Simulation summary

crystal; space group; case; theory; result
Ba(Ru0.75Cr0.25)2As2; I4/mmm, no. 139; configurationally random alloy; r2SCAN; "mean nearest neighbour distances (Ru–As) 2.43 Å; mean nearest neighbour distances (Cr–As) 2.50 Å"
Mo(S0.6365Te0.3635)2; R3m, no. 160; configurationally random alloy; r²SCAN+rVV10; "mean nearest neighbour distances (Mo–S) 2.41 Å; mean nearest neighbour distances (Mo–Te) 2.71 Å"
Ti0.25Hf0.75Si2; Cmcm, no. 63; configurationally random alloy; r2SCAN; "mean nearest neighbour distances (Ti–Si) 2.72 Å; mean nearest neighbour distances (Hf–Si) 2.76 Å"
AgIn0.75Bi0.25Se2; R-3m, no. 166; configurationally random alloy; r2SCAN; "mean nearest neighbour distances (In–Se) 2.80 Å; mean nearest neighbour distances (Bi–Se) 2.93 Å"
GaSb0.244As0.756; F-43m; random alloy; r²SCAN+rVV10; "mean nearest neighbour distances (Ga–Sb) 2.60 Å; mean nearest neighbour distances (Ga–As) 2.46 Å"
Ru0.5Ge0.5O2; P42/mnm, no. 136; configurationally random alloy; r2SCAN; "mean nearest neighbour distances (Ru–O) 1.97 Å; mean nearest neighbour distances (Ge–O) 1.90 Å"
Fe0.75In1.25O3; R-3c; random alloy; r²SCAN+U; "mean nearest neighbour distances (Fe–O) 2.07 Å; mean nearest neighbour distances (In–O) 2.18 Å"
Zn0.75Mg0.25TiO3; R-3, no. 148; configurationally random alloy; r2SCAN; "mean nearest neighbour distances (Zn–O) 2.12 Å; mean nearest neighbour distances (Mg–O) 2.10 Å"